Compound	Space group	System	Functional	Remark	Result
PtIn2	Fm-3m	-	GGA-PBEsol	not checked against measurements	specific Sharvin conductance, (001) plane 0.807 ×10¹⁵ S/m²; specific Sharvin conductance, (110) plane 0.772 ×10¹⁵ S/m²; specific Sharvin conductance, (111) plane 0.812 ×10¹⁵ S/m²; mean ballistic G/A, averaged over all planes 0.797 ×10¹⁵ S/m²
SrPtIn4	Cmcm	structure optimized with r2SCAN, axes chosen so that b > c > a	r2SCAN+SOC	-	specific Sharvin conductance, (111) plane 0.440 ×10¹⁵ S/m²
MnP-type zirconium monotelluride	-	r2SCAN-optimized geometry with lattice parameters b < c < a	LAK	-	specific Sharvin conductance, (111) plane 0.189 ×10¹⁵ S/m²
Al6Re	Cmcm	-	r²SCAN	not checked against measurements	specific Sharvin conductance, (001) plane 0.319 ×10¹⁵ S/m²; specific Sharvin conductance, (100) plane 0.190 ×10¹⁵ S/m²; specific Sharvin conductance, (010) plane 0.288 ×10¹⁵ S/m²; specific Sharvin conductance, (110) plane 0.242 ×10¹⁵ S/m²; specific Sharvin conductance, (101) plane 0.244 ×10¹⁵ S/m²; specific Sharvin conductance, (011) plane 0.286 ×10¹⁵ S/m²
tantalum iridium telluride	Pmn2_1	r2SCAN-relaxed structure, a < b < c	r2SCAN+SOC	without dispersion, so weakly bound layers or chains may lie too far apart; its Fermi surface is small, so slight doping could change this greatly	specific Sharvin conductance, (111) plane 0.0421 ×10¹⁵ S/m²
C15 LaNi2	Fd-3m	crystal structure from r2SCAN	GGA-PBEsol	-	specific Sharvin conductance, (001) plane 0.422 ×10¹⁵ S/m²; specific Sharvin conductance, (110) plane 0.475 ×10¹⁵ S/m²; specific Sharvin conductance, (111) plane 0.494 ×10¹⁵ S/m²
epsilon-AuSn2	-	r2SCAN-relaxed structure, a < b < c	HSE	-	specific Sharvin conductance, (001) plane 0.230 ×10¹⁵ S/m²; specific Sharvin conductance, (100) plane 0.300 ×10¹⁵ S/m²; specific Sharvin conductance, (010) plane 0.298 ×10¹⁵ S/m²; specific Sharvin conductance, (110) plane 0.301 ×10¹⁵ S/m²; specific Sharvin conductance, (101) plane 0.291 ×10¹⁵ S/m²; specific Sharvin conductance, (011) plane 0.283 ×10¹⁵ S/m²
Nb7B6C3	Cmmm	structure optimized with r2SCAN, axes chosen so that b > c > a	LAK	-	specific Sharvin conductance, (001) plane 0.337 ×10¹⁵ S/m²; specific Sharvin conductance, (100) plane 0.348 ×10¹⁵ S/m²; specific Sharvin conductance, (010) plane 0.172 ×10¹⁵ S/m²; specific Sharvin conductance, (110) plane 0.347 ×10¹⁵ S/m²; specific Sharvin conductance, (101) plane 0.335 ×10¹⁵ S/m²; specific Sharvin conductance, (011) plane 0.336 ×10¹⁵ S/m²
Hf3As2	Pnma	r2SCAN-optimized geometry with lattice parameters b < c < a	r2SCAN+SOC	-	specific Sharvin conductance, (001) plane 0.218 ×10¹⁵ S/m²; specific Sharvin conductance, (100) plane 0.191 ×10¹⁵ S/m²; specific Sharvin conductance, (010) plane 0.197 ×10¹⁵ S/m²; specific Sharvin conductance, (110) plane 0.198 ×10¹⁵ S/m²; specific Sharvin conductance, (101) plane 0.207 ×10¹⁵ S/m²; specific Sharvin conductance, (011) plane 0.207 ×10¹⁵ S/m²
Al3Ni	Pnma	-	RPBE	not checked against measurements	specific Sharvin conductance, (111) plane 0.492 ×10¹⁵ S/m²; mean ballistic G/A, averaged over all planes 0.496 ×10¹⁵ S/m²
orthorhombic Y3Ge5	-	structure optimized with r2SCAN, axes chosen so that b > c > a	LAK	-	specific Sharvin conductance, (111) plane 0.234 ×10¹⁵ S/m²
CaZn2Al2	I4/mmm	crystal structure from r2SCAN	LAK	-	specific Sharvin conductance, (001) plane 0.573 ×10¹⁵ S/m²; specific Sharvin conductance, (100) plane 0.634 ×10¹⁵ S/m²; specific Sharvin conductance, (110) plane 0.636 ×10¹⁵ S/m²; specific Sharvin conductance, (101) plane 0.659 ×10¹⁵ S/m²; specific Sharvin conductance, (111) plane 0.644 ×10¹⁵ S/m²
Pt2Mo-type VNi2	Immm	r2SCAN-relaxed structure, a < b < c	r²SCAN	-	specific Sharvin conductance, (111) plane 1.33 ×10¹⁵ S/m²
B2 YAu	Pm-3m	crystal structure from r2SCAN	r²SCAN	-	specific Sharvin conductance, (001) plane 0.564 ×10¹⁵ S/m²; specific Sharvin conductance, (110) plane 0.619 ×10¹⁵ S/m²; specific Sharvin conductance, (111) plane 0.632 ×10¹⁵ S/m²
BaAu2In2	Pnma	r2SCAN structure, axes b < a < c	r2SCAN+SOC	-	specific Sharvin conductance, (001) plane 0.243 ×10¹⁵ S/m²; specific Sharvin conductance, (100) plane 0.271 ×10¹⁵ S/m²; specific Sharvin conductance, (010) plane 0.450 ×10¹⁵ S/m²; specific Sharvin conductance, (110) plane 0.424 ×10¹⁵ S/m²; specific Sharvin conductance, (101) plane 0.271 ×10¹⁵ S/m²; specific Sharvin conductance, (011) plane 0.433 ×10¹⁵ S/m²
LuSn2	Cmcm	r2SCAN-relaxed structure, c < a < b	GGA-PBEsol	-	specific Sharvin conductance, (111) plane 0.532 ×10¹⁵ S/m²
La3GaBr3	Pm-3m	crystal structure from r2SCAN	LAK	without dispersion, so weakly bound layers or chains may lie too far apart	specific Sharvin conductance, (001) plane 0.161 ×10¹⁵ S/m²; specific Sharvin conductance, (110) plane 0.158 ×10¹⁵ S/m²; specific Sharvin conductance, (111) plane 0.159 ×10¹⁵ S/m²
Hf5NiSb3	P6_3/mcm	crystal structure from r2SCAN	GGA-PBEsol	-	specific Sharvin conductance, (0001) plane 0.658 ×10¹⁵ S/m²; specific Sharvin conductance, (10-10) plane 0.267 ×10¹⁵ S/m²; specific Sharvin conductance, (11-20) plane 0.268 ×10¹⁵ S/m²; specific Sharvin conductance, (10-11) plane 0.546 ×10¹⁵ S/m²
YMgTl	P-62m	crystal structure from r2SCAN	HSE	-	specific Sharvin conductance, (0001) plane 0.0872 ×10¹⁵ S/m²; specific Sharvin conductance, (10-10) plane 0.0444 ×10¹⁵ S/m²; specific Sharvin conductance, (11-20) plane 0.0438 ×10¹⁵ S/m²; specific Sharvin conductance, (10-11) plane 0.0777 ×10¹⁵ S/m²
C54 titanium digermanide	-	r2SCAN-relaxed structure, a < b < c	r²SCAN	-	specific Sharvin conductance, (001) plane 0.474 ×10¹⁵ S/m²; specific Sharvin conductance, (100) plane 0.575 ×10¹⁵ S/m²; specific Sharvin conductance, (010) plane 0.497 ×10¹⁵ S/m²; specific Sharvin conductance, (110) plane 0.554 ×10¹⁵ S/m²; specific Sharvin conductance, (101) plane 0.544 ×10¹⁵ S/m²; specific Sharvin conductance, (011) plane 0.527 ×10¹⁵ S/m²
La3Pd4Ge4	Immm	r2SCAN-relaxed structure, a < b < c	GGA-PBEsol	-	specific Sharvin conductance, (111) plane 0.487 ×10¹⁵ S/m²
Mn5Si3-type Y5Si3	-	crystal structure from r2SCAN	HSE	-	specific Sharvin conductance, (0001) plane 0.200 ×10¹⁵ S/m²; specific Sharvin conductance, (10-10) plane 0.157 ×10¹⁵ S/m²; specific Sharvin conductance, (11-20) plane 0.157 ×10¹⁵ S/m²; specific Sharvin conductance, (10-11) plane 0.192 ×10¹⁵ S/m²
MgAl2	I41/amd	-	r2SCAN+SOC	not checked against measurements	specific Sharvin conductance, (001) plane 0.917 ×10¹⁵ S/m²; specific Sharvin conductance, (100) plane 0.998 ×10¹⁵ S/m²; specific Sharvin conductance, (110) plane 1.03 ×10¹⁵ S/m²; specific Sharvin conductance, (101) plane 0.995 ×10¹⁵ S/m²; specific Sharvin conductance, (111) plane 1.03 ×10¹⁵ S/m²; mean ballistic G/A, averaged over all planes 0.985 ×10¹⁵ S/m²
Ni5Ga3	Cmmm	r2SCAN structure, axes c < a < b	r²SCAN	-	specific Sharvin conductance, (001) plane 0.589 ×10¹⁵ S/m²; specific Sharvin conductance, (100) plane 0.646 ×10¹⁵ S/m²; specific Sharvin conductance, (010) plane 0.484 ×10¹⁵ S/m²; specific Sharvin conductance, (110) plane 0.571 ×10¹⁵ S/m²; specific Sharvin conductance, (101) plane 0.594 ×10¹⁵ S/m²; specific Sharvin conductance, (011) plane 0.580 ×10¹⁵ S/m²